## InGaZnO4 [P2/m], point defect F(i), Ga and Zn ordered in rows, charge +2, spin 3/2, about Cs symmetry, nucleus: Zn with 5 O at 1.95 to 2.24 Å, 4.98 Å from the atom with the most spin, mean of 2 alike
PBEsol on HSE06 geometries results
⁶⁷Zn quadrupolar coupling constant C_Q: -5.45 MHz
atomic spin population (Voronoi partitioning): 0.025 electrons

## wurtzite ZnO, point defect As(O), charge +1, spin 1, about C1 symmetry, nucleus: Zn with 3 O at 1.92 Å and 1 As at 2.47 Å, 2.47 Å from the atom with the most spin
r²SCAN on HSE06 geometries results
⁶⁷Zn quadrupolar coupling constant C_Q: 46.0 MHz
atomic spin population (Voronoi partitioning): 0.115 electrons